Within r2SCAN+rVV10, TiN(100) slab, initially bare, with I surface coverage of 1.4 atoms per square nanometre (0.71 nm² cell) (remark: from a provisional projection) is found to have a mean ICOHP for I-Ti pairs where the added I binds to 1 Ti of -2.84 eV and an average I–Ti ICOBI of added I atoms coordinated to 1 Ti of 0.62.